Within HSE06, HfCu2 (11-20) (P6/mmm, hexagonal) (8.4 Å thin film) (remark: doubtful: it includes the strain energy of another functional's geometry) is found to have a surface energy σ of 2.0 J/m². A neutral cadmium interstitial (Cd_i) in CdPd3O4 (Pm-3n, cubic) (32 atoms/cell) was studied in r²SCAN+rVV10, where its electronic density of states near the Fermi level (within about 0.4 eV) equals 0.213 states/eV per atom. A neutral missing zinc atom (v_Zn) (site 2 of 3) in MgZn6O7 (Imm2, orthorhombic) (pure-element reservoirs, 28-atom supercell) was studied in PBEsol, where its E_form equals 5.6 eV. Within AM05, Ag5Cu2 (11-20) (R-3m, rhombohedral) (4.2 Å thin film) is found to have a calculated bandgap of 0.0 eV. Within LDA, Pb3SeSTe (C2/c, monoclinic) (remark: doubtful: it includes the strain energy of another functional's geometry) is found to have an excess enthalpy over a mechanical mixture of Immm Pb3S2Te and Immm Pb3Se2Te of 2.214 meV atom⁻¹. A two-dimensional (2D) nanosheet of Zr2TiS4Se2 (Cm, monoclinic) (1 monolayer) was studied in PET-OMat-S+D3(BJ) (machine-learned potential), where its E_form equals -1.4 eV atom⁻¹. Within HSE06, the (001) surface of Ti2ZnO (Cmcm) (10.3 Å film) is found to have a WF of 3.7 eV. Within r2SCAN, InGa5P2As4 (Pm, monoclinic) is found to have a mean nearest-neighbour (NN) distance of indium for a coordination number of 4 of 2.554 Å and a mean nearest-neighbour (NN) distance of gallium for a coordination number of 4 of 2.436 Å. A silver substitutional on aluminum (Ag_Al) in MnAl (manganese aluminum) (Pm-3m, cubic) (1 out of 16) was studied in r2SCAN, where its electronic density of states near the Fermi level (within about 0.4 eV) equals 0.508 states/eV per atom, its electron spin polarization in an energy window around E_F equals -37.79 %, its net spin magnetisation per cell equals 53.26 μB and its maximum spin magnetic moment on a single atom equals 3.505 μB. Within MVS, the (110) surface of MnRh2Al (Fm-3m) (4.2 Å film) (remark: doubtful) is found to have an electron spin polarization in an energy window around E_F of 22.66 %. A silicon substitutional on aluminum (Si_Al) (site 2 of 2) in Al4TiGeO10 (Amm2, orthorhombic) (Si doping level: 25%) was studied in TASK (remark: doubtful), where its net spin magnetisation per cell equals 0.143 μB and its maximum spin magnetic moment on a single atom equals 0.437 μB. Within r2SCAN, a neutral missing zinc atom (v_Zn) (next to 4 Se) in ordered Cd0.5Zn0.5S0.25Se0.75 (P3m1, trigonal) (32 atoms/cell) is found to have an average displacement of first-nearest-neighbor atoms away from the defect site of -0.022 Å and a maximum host-atom displacement of 0.146 Å.